{"compound": "trigonal ordered Cd0.5Zn0.5S0.75Se0.25", "space_group": "No. 156", "system": "(0001) biaxial strain, ε = -1.5%", "method": "PET-OMAD-S (machine-learned potential)", "volume per atom [A^3/atom]": 22}
{"compound": "trigonal Ru3CoAl6", "space_group": "No. 156", "system": "uniaxial strain ∥ [1-100]: +0.5%", "method": "PBEsol", "theoretical energy gap [eV]": 0.0}
{"compound": "cubic Fe3Si", "space_group": "No. 225", "measured": "saturation moment per atom = 1.21 μB (D0_3 (AlFe3 type), 6.5 K)", "method": "r²SCAN", "total magnetic moment per atom [μB per atom]": 1.7}
{"compound": "monoclinic Ta2VC3", "space_group": "No. 15", "method": "r²SCAN", "DOS near EF (about ±0.4 eV) [states/eV per atom]": 0.421}